Computed values

With SevenNet-l3i5 (machine-learned potential), we obtain for a neutral In vacancy in In4SbP3 (P-43m) (32-atom cell, from the pure elements) an energy of formation of 1.89 eV. With r²SCAN, we obtain for neutral V_S (4-fold site) in a sheet of NiGa2S4 (supercell of 28 atoms) (remark: doubtful: the moment doesn't fit the electron count, so bands are partly filled on this k-mesh) a calculated occupied-unoccupied gap of 0.000 eV. Calculations on the (110) facet of HfZrC2 (P4/mmm) (4.6 Å thick film) with PW91 (remark: doubtful) yield an electronic density of states near the Fermi level (within about 0.2 eV) of 0.069 states/eV per atom. Calculations on N_O in Li8HfO6 (R-3) (dopant: N, 16.7%) with r²SCAN yield a calculated maximum bandgap in the neighbourhood of the Fermi energy of 3.537 eV and a calculated occupied-unoccupied gap of 1.214 eV. Calculations on neutral V_Ge (site 10 of 13) in Ge13Si (R3m) (in the germanium-rich limit, using a cell of 42 atoms) with PET-OMat-S (machine-learned potential) yield an energy of formation of 2.36 eV. Calculations on the (010) facet of ScCoSi (Pnma) (7.9 Å thick film) with GGA-PBEsol yield an average nearest-neighbor distance of 2.370 Å, a film thickness (nucleus to nucleus) of 6.110 Å and a minimum nearest-neighbour distance of 2.236 Å. Calculations on a 2D form of 2H-NbS2 (4L) with r²SCAN+D3(BJ) yield a WF of 6.26 eV. With GGA-PBE, we obtain for a neutral H interstitial in Mn5O8 (C2/m) (26-atom cell) (remark: doubtful: the moment doesn't fit the electron count, so bands are partly filled on this k-mesh) a net μ_spin per cell of 1.149 μ_B and a largest on-site spin moment of 3.618 μ_B.